compound, space group, system, functional, theoretical band gap [eV]
NbO4Ti, P2_1, -, PBEsol, 0.00
Cl2O2TiZn, Pmm2, constrained to the CdTiO2Cl2 lattice, PBE+D3(BJ), 2.19